Calculated properties

formula	case	method	remark	result
amorphous indium zinc oxide with an atomic In:Zn ratio of 5:1	O atom (bonded to 3 In; to 2 In and 1 Zn without the defect; 3.13 Å from the defect) at interstitial H (charge -1; as H on metal; nearest metals Zn at 1.7 Å, In at 2.2 Å, In at 2.4 Å, Zn at 3.1 Å and In at 3.1 Å)	HSE06 on r²SCAN geometries	such values missed their lab check; a learned potential made the glass; usually not the lowest form at this charge; includes a lasting rearrangement of the glass	¹⁷O QCC (C_Q) 3.87 MHz
a-InGaZnO (In:Ga:Zn = 2:1:1)	O atom (bonded to 2 In and 1 Ga; 3.47 Å from the defect) at an O vacancy holding two H (charge 0; as two H on metals; the missing O was bonded to 3 In; nearest metals In at 1.9 Å, In at 2.1 Å, In at 2.3 Å, In at 3.1 Å and Ga at 3.4 Å)	r²SCAN	such values missed their lab check; a learned potential made the glass	¹⁷O QCC (C_Q) 4.99 MHz; ηQ 0.78
a-InGaZnO (In:Ga:Zn = 1:1:2)	O atom (bonded to 2 In and 2 Zn; 3.44 Å from the defect) at an O vacancy (charge +2; the missing O was bonded to 2 In and 1 Ga; nearest metals In at 2.3 Å, In at 2.3 Å, Ga at 3.2 Å, Ga at 3.3 Å and Ga at 3.3 Å)	HSE06 on r²SCAN geometries	such values missed their lab check; a learned potential made the glass; includes a lasting rearrangement of the glass	¹⁷O QCC (C_Q) -2.42 MHz
amorphous In-Ga-Zn oxide (In:Ga:Zn = 3:2:1)	O atom (bonded to 2 In and 2 Ga; 3.64 Å from the defect) at interstitial H (charge -1; as a hydroxyl; nearest metals Ga at 2.4 Å, In at 2.8 Å, Zn at 2.9 Å, Zn at 3.0 Å and Ga at 3.6 Å)	LAK on r²SCAN geometries	such values missed their lab check; a learned potential made the glass; it may ionize in a larger cell; metals trap two of the electrons, and in HSE06 such forms are almost never as stable as charge +1; includes a lasting rearrangement of the glass	¹⁷O QCC (C_Q) 2.13 MHz
a-InGaZnO (In:Ga:Zn = 1:3:6)	O atom (neighbours Zn at 1.88 Å (which has 3 O), Ga at 1.94 Å (4 O), Zn at 2.04 Å (4 O), Zn at 2.22 Å (4 O); 2.75 Å from the defect) at an O vacancy (charge +2; the missing O was bonded to 4 Zn; nearest metals Zn at 2.1 Å, Zn at 2.6 Å, Zn at 2.8 Å, Zn at 2.9 Å and Ga at 3.5 Å)	r²SCAN	such values missed their lab check; a learned potential made the glass	¹⁷O QCC (C_Q) 1.81 MHz; ηQ 0.81
amorphous indium zinc oxide with an atomic In:Zn ratio of 1:3	O atom (bonded to 4 Zn at 1.95 to 2.30 Å), defect-free, quenched sample 6	r²SCAN with semicore states	such values missed their lab check; a learned potential made the glass	¹⁷O QCC (C_Q) 2.07 MHz
amorphous indium gallium oxide with an atomic In:Ga ratio of 1:2	O atom (bonded to 3 Ga; to 1 In and 3 Ga without the defect; 2.57 Å from the defect) at interstitial H (charge -1; as H on metal; nearest metals Ga at 1.6 Å, In at 2.1 Å, Ga at 2.8 Å, Ga at 2.8 Å and Ga at 2.8 Å)	r²SCAN	such values missed their lab check; a learned potential made the glass; usually not the lowest form at this charge	¹⁷O QCC (C_Q) 4.10 MHz; ηQ 0.41
a-InGaZnO (In:Ga:Zn = 2:1:3)	O atom (bonded to 1 In, 1 Ga and 2 Zn; 3.96 Å from the defect) at an O vacancy holding two H (charge +2; as one H on metal and a hydroxyl; the missing O was bonded to 3 In and 1 Zn; nearest metals In at 2.0 Å, Zn at 2.3 Å, In at 2.4 Å, In at 2.8 Å and Zn at 2.8 Å)	r²SCAN	such values missed their lab check; a learned potential made the glass	¹⁷O QCC (C_Q) 1.05 MHz; ηQ 0.85
a-InGaZnO (In:Ga:Zn = 10:1:1)	O atom (bonded to 1 In and 2 Ga; 2.76 Å from the defect) at an O vacancy holding one H (charge +1; as H on metal; the missing O was bonded to 2 Ga and 1 Zn; nearest metals Ga at 1.8 Å, Zn at 1.9 Å, Ga at 2.8 Å, Ga at 3.2 Å and In at 3.5 Å)	LAK on r²SCAN geometries	such values missed their lab check; a learned potential made the glass	¹⁷O QCC (C_Q) 6.01 MHz
amorphous In-Zn oxide (In:Zn = 1:2)	O atom (bonded to 1 In and 3 Zn at 1.91 to 2.12 Å) (the higher in coupling of 2 such), defect-free, quenched sample 7	LAK on r²SCAN geometries	such values missed their lab check; a learned potential made the glass	¹⁷O QCC (C_Q) 2.81 MHz
amorphous indium gallium oxide with an atomic In:Ga ratio of 2:1	O atom (bonded to 2 In and 2 Ga at 1.87 to 2.42 Å), defect-free, quenched sample 5	LAK on r²SCAN geometries	such values missed their lab check; a learned potential made the glass	¹⁷O QCC (C_Q) 2.32 MHz
amorphous indium gallium oxide with an atomic In:Ga ratio of 1:1	O atom (bonded to 2 In and 1 Ga; 3.08 Å from the defect) at an O vacancy (charge +2; the missing O was bonded to 3 In and 1 Ga; nearest metals In at 2.4 Å, In at 2.4 Å, Ga at 2.5 Å, In at 2.6 Å and Ga at 3.1 Å)	LAK on r²SCAN geometries	such values missed their lab check; a learned potential made the glass; includes a lasting rearrangement of the glass	¹⁷O QCC (C_Q) 4.67 MHz
amorphous indium zinc oxide with an atomic In:Zn ratio of 1:1	O atom (bonded to 4 In at 2.18 to 2.25 Å), defect-free, quenched sample 5	LAK on r²SCAN geometries	such values missed their lab check; a learned potential made the glass	¹⁷O QCC (C_Q) -2.19 MHz
amorphous indium gallium oxide with an atomic In:Ga ratio of 1:5	O atom (neighbours Ga at 1.86 Å (which has 4 O), Ga at 1.91 Å (4 O), Ga at 1.94 Å (4 O); 2.72 Å from the defect) at an O vacancy with one H 3.0 Å away (charge -1; as H on metal; the missing O was bonded to 3 Ga; the metals nearest to the vacant site are Ga at 1.4 Å, Ga at 1.7 Å, Ga at 2.2 Å, Ga at 3.5 Å and Ga at 3.5 Å)	HSE06 on r²SCAN geometries	such values missed their lab check; a learned potential made the glass; metals trap two of the electrons, and in HSE06 such forms are almost never as stable as charge +1; includes a lasting rearrangement of the glass	¹⁷O QCC (C_Q) 6.72 MHz; ηQ 0.21
am-In2O3	O atom (bonded to 4 In; 3.87 Å from the defect) at interstitial H (charge -1; as a hydroxyl; nearest metals In at 2.5 Å, In at 2.6 Å, In at 2.7 Å, In at 2.8 Å and In at 2.9 Å)	HSE06 on r²SCAN geometries	such values missed their lab check; a learned potential made the glass; it may ionize in a larger cell; metals trap two of the electrons, and in HSE06 such forms are almost never as stable as charge +1; includes a lasting rearrangement of the glass	¹⁷O QCC (C_Q) 2.03 MHz
amorphous gallium zinc oxide with an atomic Ga:Zn ratio of 1:2	O atom (bonded to 3 Ga; 3.96 Å from the defect) at interstitial H (charge -1; as a hydroxyl; nearest metals Zn at 2.4 Å, Zn at 2.4 Å, Zn at 2.4 Å, Zn at 2.7 Å and Ga at 2.9 Å)	r²SCAN	such values missed their lab check; a learned potential made the glass; it may ionize in a larger cell; metals trap two of the electrons, and in HSE06 such forms are almost never as stable as charge +1; includes a lasting rearrangement of the glass	¹⁷O QCC (C_Q) 4.54 MHz; ηQ 0.45